crystal  space group  case  theory  remark  result
TaV₅W₆  Immm  -  SevenNet-l3i5 (machine-learned potential)  -  E_form -0.15 eV atom⁻¹
weberite-type MgAg₂GaF₇  -  point defect Cl_{F} (next to 1 Ga), 1/28 substitution  HSE06 hybrid DFT  -  length of lattice vector a 7.329 Å; b-axis length 10.35 Å; unit cell dimension c 7.874 Å; average distance from the dopant site to its nearest neighbor 2.394 Å; relative change in volume per atom 2.244 %
Nb₆PtAl  Pm-3  neutral point defect Pt_{Nb}, 32-atom supercell, referenced to the pure elements  r2SCAN-L  doubtful: it includes the strain energy of another functional's geometry  E_f -0.91 eV
B₆P₅As  Cm  neutral point defect Vac_{P} (site 1 of 5), 24-atom simulation cell  mBEEF  -  net spin magnetisation per cell 0.999 Bohr magnetons; highest spin moment of any atom 0.334 Bohr magnetons
Cu₂CdGeSeTe₃(010) surface  Cm  d_slab = 8.5 Å  N12  -  ionization potential (IP) 4.78 eV
Mg₂Nb₂O₇(010) surface  C2/m  d_slab = 13.1 Å  vdW-DF-C09  -  electron affinity (EA) 3.35 eV
CsRb₂Mg₁₂As₉  Cmmm  -  DD-RSH-CAM  -  calculated band-gap energy 2.01 eV
Rb₂TeSe₂(110) surface  Cmc2₁  d_slab = 12.7 Å  HSE06 hybrid DFT  -  ionization potential (IP) 4.46 eV
AgSn₂Se₃  Immm  -  r2SCAN meta-GGA  -  mean atomic volume 24.4 Å³ per atom
La₂ScFeO₆  P-1  neutral point defect Liᵢ, 30-atom simulation cell  r2SCAN meta-GGA  not the ground state  maximum change in position of a host atom 0.324 Å
Ca3AlO  Pm-3m  -  DFT-LDA  -  DOS near EF (about ±0.4 eV) 0.587 states/eV per atom
CaMg₂Cu₂  I4/mmm  neutral point defect Ca_{Cu}, 25-atom supercell, referenced to the pure elements  HSE06 hybrid DFT  doubtful: it includes the strain energy of another functional's geometry  E_f 1.97 eV